| Compound | Space group | System | Functional | Remark | Overall ΔE per removed atom [eV] |
|---|---|---|---|---|---|
| chlorinated m-HfO2(-111), Cl areal density 9.2 × 10¹⁴ cm⁻² | - | reaction Hf* + 4 Cl* + 3 HCOOH(g) → Hf vacancy + HfCl(HCOO)3(g) + 3 HCl(g) at a top Hf atom (originally bonded to 4 O and 3 Cl), 1.31 nm² cell | r²SCAN+rVV10 | this method missed its lab check on which materials etch; includes the strain of a crowded layer; may include a rearrangement of the surface | 1.37 |
| bulk GaF3 crystal | R-3c | etch reaction GaF3(s) + 2 HI(g) → GaFI2(g) + 2 HF(g) | ωB97M-V//r²SCAN+rVV10 | only r2SCAN+rVV10 has a lab check's verdict | 1.55 |
| bulk HfF4 crystal | C2/c | etch reaction HfF4(s) + 3 HBr(g) → HfFBr3(g) + 3 HF(g) | ωB97M-V//r²SCAN+rVV10 | only r2SCAN+rVV10 has a lab check's verdict | 3.34 |
| YF3(010) | - | reaction Y* + 3 F* + 2 HCl(g) → Y vacancy + YFCl2(g) + 2 HF(g) at a top Y atom (originally bonded to 8 F), 1.66 nm² cell | r²SCAN+rVV10 | this method missed its lab check on which materials etch | 6.61 |
| clean (111) surface of bixbyite In2O3 | - | reaction In* + 3 CH3SH(g) → In vacancy holding 3 H + In(SCH3)3(g) at a top In atom (originally bonded to 5 O), 1.78 nm² cell | rev-vdW-DF2//r²SCAN+rVV10 | r2SCAN+rVV10 missed its lab check on which materials etch | -0.53 |
| fluorine-passivated α-Al2O3(0001) with 15.3 fluorine atoms per nm² | - | reaction Al* + 3 F* + 3 Zn(C2H5)2(g) → Al vacancy + Al(C2H5)3(g) + 3 ZnF(C2H5)(g) at a top Al atom (originally bonded to 3 O and 3 F), 1.37 nm² cell | rev-vdW-DF2//r²SCAN+rVV10 | r2SCAN+rVV10 missed its lab check on which materials etch | 6.20 |
| clean (111) surface of bixbyite Y2O3 | - | reaction Y* + 3 HCl(g) + TMEDA(g) → Y vacancy holding 3 H + YCl3(TMEDA)(g) (TMEDA = tetramethylethylenediamine) at a top Y atom (originally bonded to 5 O), 1.94 nm² cell | rev-vdW-DF2//r²SCAN+rVV10 | not checked against measurements | -2.40 |
| (-111) crystal plane of beta-phase ZrF4, as a surface | - | reaction Zr* + 4 F* + 2 CH3OH(g) → Zr vacancy + ZrF2(OCH3)2(g) + 2 HF(g) at a top Zr atom (originally bonded to 6 F), 1.80 nm² cell | RPBE//r²SCAN+rVV10 | r2SCAN+rVV10 missed its lab check on which materials etch | 1.45 |
| α-AlF3(11-20) | - | reaction Al* + 3 F* + PMe3(g) → Al vacancy + AlF3(PMe3)(g) at a top Al atom (originally bonded to 5 F), 1.39 nm² cell | RPBE//r²SCAN+rVV10 | not checked against measurements | 0.92 |
| HfF4(100) | - | reaction Hf* + 4 F* + 3 CH3OH(g) → Hf vacancy + HfF(OCH3)3(g) + 3 HF(g) at a top Hf atom (originally bonded to 6 F), 1.52 nm² cell | HSE06-D3(BJ)//r²SCAN+rVV10 | r2SCAN+rVV10 missed its lab check on which materials etch | 4.41 |
| bare (10-10) face of hexagonal wurtzite ZnO | - | reaction Zn* + 2 HCl(g) + 2 N2H4(g) → Zn vacancy holding 2 H + ZnCl2(N2H4)2(g) at a top Zn atom (originally bonded to 3 O), 1.34 nm² cell | ωB97M-V//r²SCAN+rVV10 | not checked against measurements; the last uptake includes an O atom's return to its site | -3.25 |